Calculated properties

- TaMnIr2 (space group Pmmm), +1.5% biaxial strain in the (001) plane, other dimensions held: DFT (r2SCAN) (remark: not the ground state) electronic density of states near the Fermi level (within about 0.4 eV) 0.612 states/eV per atom, spin polarisation near the Fermi level 5.07 %, maximum local spin moment 3.264 μB
- WCoPt2 (space group I4/mmm), spins alternating (101) planes: DFT-PBEsol (remark: doubtful: the average over energy may be far from the value at the Fermi level itself, and can even change the other way) electronic density of states near the Fermi level (within about 0.4 eV) 1.050 states/eV per atom
- tetragonal CaMnRuSi2 (space group I-4m2, #119), spins parallel: BEEF-vdW electronic density of states near the Fermi level (within about 0.4 eV) 0.501 states/eV per atom, spin polarisation near the Fermi level -7.90 %, maximum local spin moment 2.473 μB
- tetragonal Ru12Al2Ge (space group I4/m, #87): BLYP (remark: doubtful: the average over energy may be far from the value at the Fermi level itself, and can even change the other way) electronic density of states near the Fermi level (within about 0.4 eV) 1.161 states/eV per atom